monoclinic SnCdAg2Te3S (space group Cm) was studied in r2SCAN+rVV10, where its Ag rms displacement from equilibrium along a, ⟨u_a²⟩^(1/2), at 298 K equals 0.211 Å, its u_rms(Ag) along b at 298 K equals 0.196 Å, its rms displacement of Ag along c at 298 K equals 0.213 Å, its Cd rms displacement from equilibrium along a, ⟨u_a²⟩^(1/2), at 298 K equals 0.159 Å, its u_rms(Cd) along b at 298 K equals 0.154 Å and its rms displacement of Cd along c at 298 K equals 0.173 Å.
Within r2SCAN meta-GGA, β-tantalum oxynitride is found to have a N rms displacement from equilibrium along a, ⟨u_a²⟩^(1/2), at 298 K of 0.062 Å, a u_rms(N) along b at 298 K of 0.056 Å and an rms displacement of N along c at 298 K of 0.057 Å.
Within r2SCAN meta-GGA, CaS3O10 (space group P21/c) is found to have a Ca rms displacement from equilibrium along a, ⟨u_a²⟩^(1/2), at 298 K of 0.103 Å, a u_rms(Ca) along b at 298 K of 0.108 Å, an rms displacement of Ca along c at 298 K of 0.103 Å, a S rms displacement from equilibrium along a, ⟨u_a²⟩^(1/2), at 298 K of 0.104 Å, a u_rms(S) along b at 298 K of 0.102 Å and an rms displacement of S along c at 298 K of 0.103 Å.
Within r2SCAN+rVV10, orthorhombic CuCeCsS3 (space group Cmcm) is found to have a Cu rms displacement from equilibrium along a, ⟨u_a²⟩^(1/2), at 298 K of 0.119 Å, a u_rms(Cu) along b at 298 K of 0.129 Å, an rms displacement of Cu along c at 298 K of 0.096 Å, a S rms displacement from equilibrium along a, ⟨u_a²⟩^(1/2), at 298 K of 0.095 Å, a u_rms(S) along b at 298 K of 0.107 Å and an rms displacement of S along c at 298 K of 0.095 Å.
Within r2SCAN+rVV10, tungstenite (tungsten disulphide) (space group P6_3/mmc) is found to have an rms displacement of W along c at 298 K of 0.074 Å, a r.m.s. amplitude of thermal vibration of W transverse to the c-axis at T = 298 K of 0.054 Å, an rms displacement of S along c at 298 K of 0.078 Å and a r.m.s. amplitude of thermal vibration of S transverse to the c-axis at T = 298 K of 0.068 Å.
monoclinic Ba3Si4P6 (space group P2_1/m) was studied in r2SCAN meta-GGA, where its Ba rms displacement from equilibrium along a, ⟨u_a²⟩^(1/2), at 298 K equals 0.103 Å, its u_rms(Ba) along b at 298 K equals 0.144 Å, its rms displacement of Ba along c at 298 K equals 0.105 Å, its Si rms displacement from equilibrium along a, ⟨u_a²⟩^(1/2), at 298 K equals 0.081 Å, its u_rms(Si) along b at 298 K equals 0.093 Å and its rms displacement of Si along c at 298 K equals 0.083 Å.
ZnGaAsS (space group R3m) was studied in r2SCAN meta-GGA, where its rms displacement of S along c at 298 K equals 0.085 Å and its r.m.s. amplitude of thermal vibration of S transverse to the c-axis at T = 298 K equals 0.091 Å.
Within r2SCAN+rVV10, monoclinic Ca5BaTe6 (space group C2/m) is found to have a Ba rms displacement from equilibrium along a, ⟨u_a²⟩^(1/2), at 298 K of 0.105 Å, a u_rms(Ba) along b at 298 K of 0.105 Å, an rms displacement of Ba along c at 298 K of 0.104 Å, a Ca rms displacement from equilibrium along a, ⟨u_a²⟩^(1/2), at 298 K of 0.115 Å, a u_rms(Ca) along b at 298 K of 0.114 Å and an rms displacement of Ca along c at 298 K of 0.114 Å.